Simulation summary

Crystal & Symmetry & Case & Functional & Remark & Result \\
\hline
BAlAsSb & R3m, No. 160 & - & HSE06@PBE & - & calculated lowest direct band-gap energy E$_{dir}$ 1.885 eV \\
SrSnSe$_3$ & P6$_3$/mmc, No. 194 & - & DFT (PBEsol) & - & lowest optical-branch frequency at the BZ center (negative for an imaginary mode) -77.99 1/cm \\
In2Ga2SeTe3 & Fmm2 & - & MACE-MPA-0 (machine-learned potential) & without LO-TO splitting & maximum zone-center phonon frequency (no LO-TO splitting) 201 1/cm \\
MnNbAs$_2$ & P$\bar{3}$m1, No. 164 & (0001) in-plane biaxial strain of -2% & DFT (PBEsol) & - & density of states N(E) averaged over approximately E$_F$ ± 0.2 eV 0.535 states/eV per atom; mean Fermi speed 2.971 10⁵ m/s; spin polarization around the Fermi energy -14.49 %; maximum spin magnetic moment on a single atom 2.117 μB; energy relative to the unstrained structure 5.880 meV atom⁻¹; mean in-plane normal stress in the tension-positive convention -2.958 GPa \\
YSc$_4$GaN$_6$ & Cmmm, No. 65 & - & r2SCAN+rVV10 & - & formation energy per atom -1.80 eV per atom \\
HfZrO3S & Pmm2 & - & DFT (PBE) & doubtful: it relaxed to a cell whose proportions differ from the given one's by over 8% & formation energy per atom -2.81 eV per atom \\
GaY$_2$H$_9$ & P$\bar{3}$m1, No. 164 & - & PET-OMat-S (machine-learned potential) & - & lowest optical-branch frequency at the BZ center (negative for an imaginary mode) -291.1 1/cm \\
ZnN$_2$H$_4$S & P2$_1$, No. 4 & - & DFT (PBEsol) & - & isotropic shear modulus μ (Hill approximation) 17.03 GPa; VRH Young's modulus 42.68 GPa; ν$_{VRH}$ 0.253; polycrystalline longitudinal elastic wave velocity v$_l$ 4.376 km s⁻¹; polycrystalline shear wave velocity 2.516 km s⁻¹ \\